Compound	Case	Method	Remark	Result
slab model of the tetragonal HfO₂ (001) surface (P42/nmc, free-standing, 6 cation layers)	indexing cell 3.6 Å × 3.6 Å × 5.2 Å, H₂O uptake of 4 per 25 Å² per side	r2SCAN+rVV10	not checked against measurements; the film left that phase as it relaxed, and what it became depends on the search; some molecules are loosely bound and turn easily; sensitive to the arrangement of H	average bond length d_avg in cation layer 1 counted from the side where the vacuum level is higher 2.127 Å; average bond length d_avg in cation layer 2 counted from the side where the vacuum level is higher 2.133 Å; average bond length d_avg in cation layer 3 counted from the side where the vacuum level is higher 2.133 Å; average bond length d_avg in cation layer 4 counted from the side where the vacuum level is higher 2.134 Å; average bond length d_avg in cation layer 5 counted from the side where the vacuum level is higher 2.134 Å; average bond length d_avg in cation layer 6 counted from the side where the vacuum level is higher 2.128 Å
unsupported (001) nanosheet comprising 6 cationic layers of orthorhombic Pca21-ZrO₂	polar direction c, strained -3% along both in-plane directions, no surface passivation, sides designated by the polarization of the bulk-truncated slab	r2SCAN+rVV10	not checked against measurements; the film left that phase as it relaxed, and what it became depends on the search	mean bond length in cation plane 1 from the P+ surface 2.042 Å; mean bond length in cation plane 2 from the P+ surface 2.103 Å; mean bond length in cation plane 3 from the P+ surface 2.123 Å; mean bond length in cation plane 4 from the P+ surface 2.123 Å; mean bond length in cation plane 5 from the P+ surface 2.104 Å; mean bond length in cation plane 6 from the P+ surface 2.042 Å